Computed values

## ordered Mg0.8Zn0.2O (R-3m)
GGA-PBEsol results
calculated minimum vertical band gap: 3.379 eV

## As2Bi4S3 (P-3m1)
sX-LDA results
calculated minimum vertical band gap: 0.836 eV
orientationally averaged effective hole mass (harmonic average): 0.247 m₀

## gallium aluminum phosphide Ga2AlP3 (I-4m2)
r²SCAN0 results
calculated minimum vertical band gap: 3.359 eV

## Al2CS (I-42d)
HSE results
calculated minimum vertical band gap: 2.533 eV

## magnesium cadmium zinc sulfide MgCdZn3S5 (R3m)
GGA-PBEsol results
calculated minimum vertical band gap: 1.729 eV

## PtS4Se2Sn2 (C2/m), ε_biax = +1% in the (100) plane
rMS-RPBEl results
calculated minimum vertical band gap: 1.369 eV

## tin silicide SnSi2 (I4_1/amd), (110) in-plane biaxial strain of +1.6%, no out-of-plane cell relaxation
MGGAC results
calculated minimum vertical band gap: 0.692 eV

## CLiNO (R-3)
AM05 results
calculated minimum vertical band gap: 4.985 eV